{"formula": "Sc2S3", "sg": "P-1", "case": "interstitial H", "xc": "r2SCAN with HSE06 band edges", "(+1/−1) thermodynamic transition level above the valence band edge [eV]": 1.83, "(+1/−1) thermodynamic transition level below the conduction band edge [eV]": 0.40}
{"formula": "(011) orthorhombic CuCrHfS4 surface", "sg": "#74", "case": "a half layer of Cr termination above Cu, from the bulk band edges", "xc": "hybrid DFT (HSE06)", "electron affinity χ [eV]": 4.08}
{"formula": "alpha-Al2O3", "sg": "R-3c", "case": "C on Al's site next to Ca on Al's site", "xc": "DFT (r2SCAN)", "remark": "the host may rearrange around C_Al–Ca_Al(+2)", "(+3/+2) thermodynamic transition level above the valence band edge [eV]": -0.45, "(+2/+1) thermodynamic transition level above the valence band edge [eV]": 0.04}
{"formula": "monoclinic Ni4B3", "case": "neutral V_Ni, Wyckoff site 8f, x = 0.21, y = 0.43, z = 0.79, Ni-rich chemical potential", "xc": "DFT (r2SCAN)", "unrelaxed formation energy E_f [eV]": 1.69, "total moment difference (final − initial) [Bohr magnetons]": 0.0}
{"formula": "orthorhombic MgHg2Se3", "sg": "#44", "case": "V_Hg, at the chemical potential limit most favorable to the defect", "xc": "r2SCAN+rVV10 with HSE06 band edges", "remark": "further charges may be stable", "formation energy E_f of the defect with charge +4 for a Fermi level at the top of the valence band [eV]": 1.52, "formation energy E_f of the defect with charge +3 for a Fermi level at the top of the valence band [eV]": 1.40, "formation energy E_f of the defect with charge +2 for a Fermi level at the top of the valence band [eV]": 1.29, "formation energy E_f of the defect with charge 0 for a Fermi level at the top of the valence band [eV]": 1.83, "formation energy E_f of the defect with charge -2 for a Fermi level at the top of the valence band [eV]": 2.74}
{"formula": "zinc-blende GaAs", "sg": "F-43m", "case": "O on As's site next to Si on Ga's site", "xc": "hybrid DFT (HSE06)", "remark": "O_As–Si_Ga(-2) has rearranged away from the named sites", "metastable (−1/−2) thermodynamic transition level above the valence band edge [eV]": 0.80, "metastable (−1/−2) thermodynamic transition level below the conduction band edge [eV]": 0.55}
{"formula": "TiRe", "sg": "Pm-3m", "case": "dilute As solute", "xc": "DFT (r2SCAN)", "remark": "it replaces Re", "heat of solution ΔH_sol at the solubility limit [eV]": 0.61, "solute relaxation volume [Å³ per solute atom]": 1.6}
{"formula": "(010) orthorhombic Ba2Sc2O5 surface", "sg": "#55", "case": "O termination above BaSc, from the bulk band edges", "xc": "DFT (r2SCAN)", "ionisation energy [eV]": 3.93}